Simulation summary

Task: estimate the optB88-vdW//rev-vdW-DF2 result for CH3N(C)CH3(ads) → CH3N(C)CH2(ads) + H(ads) on the Rh(111) surface (remark: not checked against measurements).
Answer: energy change of the surface reaction, each species adsorbed on its own 0.47 eV

Task: estimate the rev-vdW-DF2 result for the reaction Ti(N(CH3)2)* → Ti(CH3NCH2)* + H* on Si/Ti-terminated C54-TiSi2(131) (axes a < b < c) (remark: this method puts whole depositions too far uphill).
Answer: energy change of the surface reaction, each species adsorbed on its own 0.27 eV

Q: What does rev-vdW-DF2//r2SCAN+rVV10 give for the reaction AlMe3 → AlMe2* + Me* (AlMe3 = trimethylaluminium) at a full inhibitor layer of bis(dimethylamino)dimethylsilane (bound by SiMe2(NMe2)2 → SiC6H17N2* + ½ H2; 1.9 per nm²), less one molecule per cell, on bare Ru(0001) (1.57 nm² cell) (remark: not checked against measurements)?
A: The reaction energy with the products still adsorbed, referenced to the separated reactants is -2.07 eV.

Q: What does optB88-vdW//rev-vdW-DF2 give for the elementary step MoO(OH)* + H* → MoO* + H2O* on β-Mo2N(001) with mixed Mo/N termination (remark: this method puts whole depositions too far uphill)?
A: The energy change of the surface reaction, each species adsorbed on its own is 1.97 eV.

Q: What does r2SCAN+rVV10 give for the reaction SiHCl3(g) → SiHCl2* + Cl* (dissociative adsorption) at two neighbouring top atoms (bare Si and bare Si) on otherwise H-covered 4H-SiC(0001) (0.98 nm² cell) (remark: not checked against measurements; its electronic state is in doubt)?
A: The energy of the product relative to the separated reactants is -2.88 eV.

Task: estimate the optB88-vdW//r2SCAN+rVV10 result for the reaction MoOCl4 → MoOCl3* + Cl* (opening one of the surface's Si-Si bonds) on Si(100)-2×1:H, with a single H on every dimer atom (lateral cell area: 1.18 nm²) (remark: not checked against measurements; the path was followed in a higher electronic state).
Answer: reaction energy with the products still adsorbed, referenced to the separated reactants -1.38 eV

Q: What does RPBE//r2SCAN+rVV10 give for the reaction O-H* + O-HfCl3* → (O)2HfCl2* + HCl (later ligand exchange; following O-H* + HfCl4 → O-HfCl3* + HCl; the grafted Hf is bonded to two O and one OH of the surface; one surface proton has also moved) on m-HfO2(001) surface hydroxylated with 7.6 bridge-bonded OH per nm² (1.06 nm² slab cell) (remark: not checked against measurements)?
A: The reaction energy to infinitely separated products (best site among those sampled) is 0.94 eV.

Task: estimate the optB88-vdW//rev-vdW-DF2 result for SiF2I2(ads) → SiF2I(ads) + I(ads) on NiSi(111) with mixed Ni/Si termination (remark: not checked against measurements).
Answer: energy change of the surface reaction, each species adsorbed on its own -1.61 eV